formula	symmetry	functional	formation energy from the elements [eV atom⁻¹]
BaMn2OSe2	P4/mmm, No. 123	DFT-r2SCAN	-1.7
Cd8Te7Se	F-43m, No. 216	r2SCAN+rVV10	-0.5
MoTe	Pnma, No. 62	r2SCAN+rVV10	0.2
CsSiNH4F14	P1, No. 1	DFT-r2SCAN	-1.9
ScTa6Ge	Pmma, No. 51	DFT-r2SCAN	-0.2
Ag2CdGeO4	Pc, No. 7	DFT-r2SCAN	-1.0
Mn3GeN	Cmcm, No. 63	DFT-r2SCAN	-0.4
La2NbAg	R-3m, No. 166	DFT-r2SCAN	0.1
BaY2WTe6	P63/m	DFT-r2SCAN	-1.2
MoTcBr7	P-1, No. 2	r2SCAN+rVV10	-0.6
Mg3MnO4	R-3m	DFT-HSE06	-2.6
HfRu2Se6	Pmn21	r2SCAN+rVV10	-0.8
Mg2Zr	I4/mmm, No. 139	DFT-r2SCAN	0.0
Y2ZnAs2Se	Pnma	r2SCAN+rVV10	-1.4
Sr2NbMoO6	I4/m, No. 87	DFT-HSE06	-2.7
Ru6Si	P63/m, No. 176	DFT-r2SCAN	0.0